[GGA-PBEsol] Rb₆H₄IBr (C2/m): electron effective mass m* = 0.46 m₀
[GGA-PBEsol] In2PbGeI4Br2 (Cm): E_f = -0.67 eV/atom